First-principles data

## Mg2 O4 Zr1 (space group Fd-3m)
DFT-r2SCAN results
calculated smallest direct gap: 5.575 eV